Simulation summary

With SCAN, we obtain for CdP₄ (P2₁/c, No. 14) a ΔH_f of -0.12 eV per atom.